* orthorhombic CdZn3O4 [Amm2], Cu replacing Zn (Cu_Zn) (site 2 of 2), 16.7% Cu: GGA-PBEsol M_tot per cell 1.01 μB, maximum local spin moment 0.560 μB
* monoclinic GaAl3B2N6 [Cm], neutral missing Al atom (V_Al) (site 2 of 3), 36-atom cell: PW91 M_tot per cell 3 μB, maximum local spin moment 0.271 μB
* trigonal LiScS2 [P3m1], As replacing S (As_S) (site 6 of 6), 1 in 18: AM05 M_tot per cell 1 μB, maximum local spin moment 0.623 μB
* boron nitride (BN), S replacing N (S_N) in a sheet, 1 in 16: GGA-PBEsol M_tot per cell 1 μB, maximum local spin moment 0.044 μB
* Cd2SSe [P-4m2], Mn substituting for Cd, 25% Mn: LAK M_tot per cell 5 μB, maximum local spin moment 4.356 μB
* zinc-blende MgSe [F-43m], Au substituting for Mg, 1 in 27: PBEsol+D3 M_tot per cell 0.996 μB, maximum local spin moment 0.238 μB
* MgF2 [Imma], Cu substituting for Mg, 1 in 8: GGA-PBEsol M_tot per cell 1 μB, maximum local spin moment 0.739 μB
* monoclinic ScBi2SbTe6 [Cm], neutral antisite Bi on the Te sublattice (Bi_Te) (site 1 of 6), 30-atom cell: PBE+D3(BJ) (remark: doubtful: the moment doesn't fit the electron count, so bands are partly filled on this k-mesh) M_tot per cell 0.525 μB, maximum local spin moment 0.037 μB
* tetragonal CaCuF4 [I4/mcm], O replacing F (O_F), 1 in 16: TASK M_tot per cell 3 μB, maximum local spin moment 0.915 μB
* M'-yttrium orthotantalate [P2/c], N replacing O (N_O) (4-fold site), 6.25% N: GGA-PBE M_tot per cell 0.999 μB, maximum local spin moment 0.421 μB
* monoclinic Mg3Cd2ZnSe6 [Cm], P replacing Se (P_Se) (site 5 of 6), 16.7% P: GGA-PBEsol (remark: doubtful) M_tot per cell 0.153 μB, maximum local spin moment 0.052 μB
* rhombohedral Zn3S2Se [R3], Ga replacing Zn (Ga_Zn) (site 2 of 4), 1 in 12: RPBE (remark: doubtful) M_tot per cell 0.333 μB, maximum local spin moment 0.081 μB